HfRuSb (space group F-43m)
functional: DFT (r2SCAN)
average DOS within approximately ±0.2 eV of the Fermi level: 1.159 states/eV per atom
mean carrier speed at the Fermi energy: 3.133 10⁵ m/s

CuTa2O6 (space group P-1), Ti substituting for Ta, 1 in 8
functional: HISS
remark: not the ground state
calculated energy separation between the highest filled and lowest empty states: 2.652 eV
total spin moment m_s of the cell: 3 μ_B
maximum site-projected spin moment: 0.806 μ_B

monoclinic Cd3 Hg4 S8 Zn1 (space group Pm), Ag dopant on a Cd site (site 3 of 3), 1 in every 6 substituted
functional: hybrid DFT (HSE06)
calculated widest band gap in the vicinity of the Fermi level: 1.163 eV
calculated energy separation between the highest filled and lowest empty states: 0.000 eV

cubic F3 Pd1 Tl1 (space group Pm-3m), neutral Tl on the Pd site, relative to the pure elements, supercell of 40 atoms
functional: r²SCAN+SOC
E_form: -1.18 eV